Q: What does r2SCAN+rVV10 give for a single Ni adatom on bare InP(110)?
A: The nearest-neighbour distance to P at the saddle point for the most facile hop is 2.24 angstrom, the h$_{TS}$ of the easiest hop (zero at the clean surface's outermost atom) is -0.81 angstrom, the Bader charge at the saddle point of the lowest-barrier hop is 0.05 e and the abs(μ$_{spin}$) on the adatom (Hirshfeld, easiest-hop saddle) is 0.00 μ_B.